First-principles data

| Formula | Symmetry | Theory | Result |
|---|---|---|---|
| Cu2TlTeSe | I4mm | r2SCAN | shortest Cu–Se distance 2.46 Å; shortest Cu–Te distance 2.61 Å; shortest Tl–Se distance 3.32 Å |
| C12H7Cl4NO2S | P-1 | r2SCAN+rVV10 | Bader volume averaged over C sites 10.4 Å3; Bader volume averaged over H sites 5.7 Å3; Bader volume averaged over O sites 16.9 Å3; Bader volume averaged over N sites 13.8 Å3; Bader volume averaged over S sites 5.5 Å3; Bader volume averaged over Cl sites 30.4 Å3 |
| Al(C4O4)(OH)·3H2O | P-1 | HSE06 | calculated energy gap 4.45 eV |
| LiSrGdS3 | C2/m | r2SCAN | CBM effective mass 0.46 mₑ |